Task: estimate the rev-vdW-DF2 result for TaSiGe (P3112).
Answer: V/N 15.5 Å³/atom

Q: What does DFT-LDA give for Ca<sub>2</sub>Zn<sub>5</sub>Al<sub>2</sub> (P4/mmm)?
A: The V/N is 17.7 Å³/atom.